First-principles data

According to MACE-MPA-0+D3(BJ) (machine-learned potential), Ga2Al5As7 in C2 (C2 order with 48% unlike pairs) has a lowest zone-centre optic mode frequency (negative when imaginary) of 81.67 cm^-1.

According to MACE-MPA-0 (machine-learned potential), Ga2PSb in P3m1 (on the lattice of In2PSb) has a lowest zone-centre optic mode frequency (negative when imaginary) of 67.57 cm^-1.

According to DFT (PBE), ordered ZnS0.5Se0.5 in P-4m2 has a lowest zone-centre optic mode frequency (negative when imaginary) of 79.26 cm^-1, a mean high-frequency relative permittivity of 6.612 and an orientationally averaged refractive index in the long-wavelength limit of 2.571.

At the DFT (PBE) level, MgSiN2 in R3m ((0001)-plane biaxial strain: +3%) shows a lowest zone-centre optic mode frequency (negative when imaginary) of 212.6 cm^-1.

According to MACE-MPA-0 (machine-learned potential), Cd4Hg2S3Se3 in P-3m1 has a lowest zone-centre optic mode frequency (negative when imaginary) of -112.1 cm^-1.

At the DFT-LDA level, K2PtC2 in P-3m1 shows a lowest zone-centre optic mode frequency (negative when imaginary) of 58.14 cm^-1.

According to MACE-MPA-0 (machine-learned potential), PdIn3 in Immm has a lowest zone-centre optic mode frequency (negative when imaginary) of 46.81 cm^-1.

At the PET-OMat-S+D3(BJ) (machine-learned potential) level, KLaNBr in R3m shows a lowest zone-centre optic mode frequency (negative when imaginary) of 69.95 cm^-1.

According to DFT (PBE), LaY in P-6m2 has a lowest zone-centre optic mode frequency (negative when imaginary) of 58.34 cm^-1.

At the MACE-MPA-0 (machine-learned potential) level, Hf4CrN5 in I4/m shows a lowest zone-centre optic mode frequency (negative when imaginary) of 89.81 cm^-1.

According to GFN1-xTB (tight binding), ordered Ge0.75Si0.25 in P-6m2 (+1.5% uniaxial deformation along [0001]) has a lowest zone-centre optic mode frequency (negative when imaginary) of 45.70 cm^-1.

According to r2SCAN meta-GGA, a nanosheet of TiSe2 has a lowest zone-centre optic mode frequency (negative when imaginary) of 128.8 cm^-1.

At the RPBE level, ordered PbS0.5Se0.5 in R-3m (sheared by +1.5% between the [1-100] and [0001] axes) shows a lowest zone-centre optic mode frequency (negative when imaginary) of 30.80 cm^-1.

According to SevenNet-0 (machine-learned potential), LuSc3Ga2Al2O12 in R3 (+2.4% uniaxial deformation along [0001]) has a lowest zone-centre optic mode frequency (negative when imaginary) of 112.2 cm^-1.

At the DFT (PBE) level, MoN in P63mc (pressurized to 8 GPa) shows a lowest zone-centre optic mode frequency (negative when imaginary) of 83.89 cm^-1.

At the DFT (PBEsol) level, BAl2N3 in Immm shows a lowest zone-centre optic mode frequency (negative when imaginary) of -705.4 cm^-1, a mean high-frequency relative permittivity of 6.546 and an orientationally averaged refractive index in the long-wavelength limit of 2.558.